Q: What does PBEsol give for an As_i^{0} center in rhombohedral AlInPAs (No. 160) (supercell of 28 atoms) (remark: doubtful: the moment doesn't fit the electron count, so bands are partly filled on this k-mesh)?
A: The total magnetic moment per cell is 0.786 Bohr magnetons and the max. atomic spin moment ms is 0.105 Bohr magnetons.